First-principles data

Task: estimate the r2SCAN+rVV10 result for polar orthorhombic (Pca21) ZrO2 with In on 12.5% of the cation sites and compensating vacancies on 3.12% of the O sites (stress-free, one quasi-random Zr28In4O62 cell, uniform polarization reversal with the polar and spacer layers swapping roles).
Answer: mean anion shift relative to the cation sublattice 0.488 Å and average effective charge carried by an anion during switching -1.96 e

Q: What does scalar-relativistic MP2 give for the potassium–lanthanum neutral-atom pair in isolation (unrestricted formalism, lowest electronic state obtained) (remark: unlike r2SCAN's)?
A: The net number of unpaired electrons at 1.4 Å is 2 and the net number of unpaired electrons at 1.5 Å is 2.

Task: estimate the harmonic transition-state theory on rev-vdW-DF2 result for the reaction Ni(NO)* → Ni* + NO* on Si-terminated NiSi2(111) (remark: this method missed its lab check on barriers; the surface itself rearranges; a lower minimum than the products' lies just after the saddle).
Answer: 300 °C reverse rate constant per site at unit coverages, log10(k/s⁻¹) 7.2

Task: estimate the B2GP-PLYP-D3(BJ)//ωB97X-D3(BJ) result for dissociative electron attachment to gas-phase La(OH)2 producing La(OH)⁻ and OH (remark: not checked against measurements; spin-contaminated).
Answer: 0 K thermochemical threshold energy 4.82 eV

Task: estimate the r2SCAN on HSE06 geometries result for Cu incorporated on the Ti sublattice (Cu_Ti) in rutile (titania) (charge -1, spin 1, about D2h symmetry, nucleus: Ti with 6 O at 1.92 to 2.04 Å, 3.52 Å from the atom with the most spin, mean of 4 alike) (remark: not checked against measurements).
Answer: CQ(⁴⁷Ti) -15.0 MHz

Task: estimate the CCSD(T)//ωB97X-D3(BJ) result for the gas-phase reaction e + IrF2Cl2 → IrFCl2 + F⁺ + 2e (remark: not checked against measurements).
Answer: 0 K thermochemical threshold energy 20.61 eV

Q: What does ωB97M-V//r2SCAN+rVV10 give for the reaction O-H* + Hf(OtBu)4 → O-Hf(OtBu)3* + tBuOH (first ligand exchange) on hydroxylated monoclinic HfO2(-111), with 2.3 terminal OH and 2.3 bridging OH per nm² (1.31 nm² cell) (remark: r2SCAN+rVV10 missed its lab check on barriers; a higher saddle may lie on the way)?
A: The overall reaction barrier, maximum energy rise from any state to a subsequent state, including product desorption is 1.69 eV.

Q: What does r2SCAN+rVV10 give for the anatase polymorph of TiO2 with 1 Ca and 2 Ta incorporated substitutionally at Ti sites for every 16 formula units (lowest-energy configuration found, zero stress, space group P1) (remark: not checked against measurements)?
A: The mean bond distance around Ti is 1.948 Å, the Ti effective coordination number is 5.8, the mean bond distance around Ca is 2.180 Å, the Ca effective coordination number is 5.7, the mean bond distance around Ta is 1.962 Å and the Ta effective coordination number is 5.8.

Task: estimate the ωB97M-V//ωB97X-D3(BJ) result for the gas-phase dissociation GaH3(OMe2)⁺ → GaH2(OMe2) + H⁺ (remark: not checked against measurements).
Answer: D(0 K) 8.05 eV

Q: What does r2SCAN-D4//ωB97X-D3(BJ) give for the gas-phase dissociative ionization e⁻ + GeMe(NH2)3 → GeMe(NH2)2⁺ + NH2 + 2 e⁻ (remark: not checked against measurements)?
A: The 0 K thermochemical threshold energy is 9.46 eV.

Q: What does scalar-relativistic r2SCAN give for the copper–zirconium neutral-atom pair in isolation (lowest-lying state found, taken as positive with the positive pole at Zr)?
A: The dipole at 0.6 Å internuclear separation is 4.38 D, the dipole at 0.7 Å internuclear separation is 4.22 D, the dipole at 0.8 Å internuclear separation is 4.76 D, the dipole at 0.9 Å internuclear separation is 5.15 D, the dipole at 1 Å internuclear separation is 5.31 D and the dipole at 1.1 Å internuclear separation is 5.24 D.

Q: What does r2SCAN+rVV10 give for Hf0.25Zr0.75O2:Ba (6.25 cat%) in the monoclinic P21/c phase with compensating V_O on 3.12% of sites (relaxed lattice parameters and positions (zero stress), one Zr23Hf7Ba2O62 SQS, no configurational averaging)?
A: The β angle is 98.4 degrees and the volume per cation is 35.24 Å^3.

Q: What does r2SCAN-D4//ωB97X-D3(BJ) give for the gas-phase dissociation AlMe2(SMe) → AlMe(SMe) + CH3 (remark: not checked against measurements)?
A: The bond dissociation energy (BDE) at 0 K is 3.21 eV.

Task: estimate the RPBE on rescaled r2SCAN geometries result for a self-supporting film (orientation (110), thickness 1.17 nm) of tantalum metal (Ta) in Im-3m (slab of 5 atomic layers, ordered Cl adlayer (6.5 atoms/nm²) on the top surface) (remark: not checked against measurements).
Answer: E_ads per Cl atom (vs. ½ Cl2, negative = exothermic, ZPE excluded) -2.79 eV

Task: estimate the r2SCAN+rVV10 result for AlCl3 on Pt(111) precovered with 0.25 ML O in fcc sites, (2×2) cell (0.94 intact molecules per nm²).
Answer: shortest adsorbate–surface Cl–Pt distance 2.47 Å, shortest adsorbate–surface Al–O distance 1.80 Å and largest change in aluminum-chlorine bond length on adsorption 0.182 Å

Task: estimate the rev-vdW-DF2 result for the step in which adsorbed CH3C(C)CH3 and adsorbed O react to give adsorbed CH3C(C)CH2 and adsorbed OH on Ru(0001) (remark: not checked against measurements).
Answer: ΔEr (each adsorbed species calculated separately) 0.46 eV

Q: What does HSE06 on r2SCAN geometries give for an O atom (bonded to 3 In and 1 Zn; 3.67 Å from the defect) at an O vacancy holding one H (charge -1; as H on metal; the missing O was bonded to 3 In and 1 Zn; nearest metals In at 1.7 Å, In at 2.1 Å, In at 2.5 Å, In at 2.7 Å and Zn at 3.7 Å) in amorphous InGaZnO_x (In/Ga/Zn molar ratio 3/1/2) (remark: such values missed their lab check; a learned potential made the glass; it may ionize in a larger cell; metals trap two of the electrons, and in HSE06 such forms are almost never as stable as charge +1)?
A: The ¹⁷O quadrupole coupling C_Q (eQV_zz/h) is -2.81 MHz.

Q: What does r²SCAN give for Al on Ge's site in alpha-quartz GeO2 in P3121 (charge -1)?
A: The O Bader charge (mean of 2 atoms, 1.7 Å from defect centre) is -1.40 e, the O Bader charge (mean of 2 atoms, 1.8 Å from defect centre) is -1.40 e, the Ge Bader charge (mean of 4 atoms, 3.1 Å from defect centre) is 2.50 e, the O Bader charge (mean of 4 atoms, 3.4 Å from defect centre) is -1.26 e, the O Bader charge (mean of 2 atoms, 3.7 Å from defect centre) is -1.26 e and the atoms-in-molecules (AIM) charge of one oxygen atom 4.1 Å from the defect's center is -1.27 e.

Task: estimate the rev-vdW-DF2//r2SCAN+rVV10 result for tricarbonyl(cycloheptatriene)molybdenum adsorbed on Si(100)-2×1:H, with a single H on every dimer atom (A = 1.18 nm² per cell) (remark: not checked against measurements).
Answer: non-dissociative adsorption energy (negative if bound) -0.52 eV

Q: What does DD-PBE0 give for interstitial H in amorphous In-Ga-Zn oxide (In:Ga:Zn = 1:3:2) (remark: a learned potential made the glass; not checked against measurements)?
A: The standard deviation over sites of the (+1/-1) transition level (only hydride configurations counted for charge -1) is 0.12 eV.

Q: What does r2SCAN+rVV10//rev-vdW-DF2 give for CoF* on Co(0001) (remark: the same calculation in rev-vdW-DF2 missed its lab check)?
A: The formation energy relative to Co(s), HF(g) and H2(g) is -0.11 eV.

Task: estimate the rev-vdW-DF2 result for COH on the Si-terminated (111) surface of C54-phase TiSi2.
Answer: shortest C-Si distance (adsorbate C, surface Si) 1.92 Å, shortest C-Ti distance (adsorbate C, surface Ti) 2.17 Å, d_C–O of the adsorbed species 1.42 Å and d_O–H of the adsorbed species 0.98 Å

Q: What does r²SCAN give for a Zn atom (bonded to 5 O; 2.40 Å from the defect) at an O vacancy holding one H (charge -1; as H on metal; the missing O was bonded to 3 Ga; nearest metals Ga at 1.8 Å, Ga at 2.0 Å, Ga at 2.3 Å, In at 2.8 Å and Ga at 2.9 Å) in amorphous In-Ga-Zn oxide (In:Ga:Zn = 1:4:1) (remark: such values missed their lab check; a learned potential made the glass; metals trap two of the electrons, and in HSE06 such forms are almost never as stable as charge +1; includes a lasting rearrangement of the glass)?
A: The C_Q(⁶⁷Zn) is 14.3 MHz and the EFG tensor asymmetry is 0.47.

Task: estimate the r2SCAN+rVV10//rev-vdW-DF2 result for the reaction SiH3SiH2SiH2* → SiH3SiH2* + SiH2* on Si-terminated TiSi(210) (axes b < c < a) (remark: not checked against measurements; an adsorbate has partly split).
Answer: ΔEr (each adsorbed species calculated separately) -0.23 eV